Computed values

[r2SCAN+rVV10] MgCdSe₂ (Pna2₁, orthorhombic): minimum CB to CB+1 separation ΔE_min around the CBM = 1.18 eV, m*_e along the lightest axis = 0.18 mₑ, maximum directional electron effective mass = 0.20 mₑ, magnitude of the exchange splitting of the conduction band edge = 0.00 eV, vertical energy gap from the conduction band edge to the next band up = 1.28 eV, smallest separation ΔE_min to the next band for near-edge hole states = 0.00 eV
[r2SCAN+rVV10] NaTlS₃ (Cm, monoclinic): minimum CB to CB+1 separation ΔE_min around the CBM = 1.86 eV, m*_e along the lightest axis = 0.28 mₑ, maximum directional electron effective mass = 1.00 mₑ, magnitude of the exchange splitting of the conduction band edge = 0.00 eV, vertical energy gap from the conduction band edge to the next band up = 2.19 eV, smallest separation ΔE_min to the next band for near-edge hole states = 0.89 eV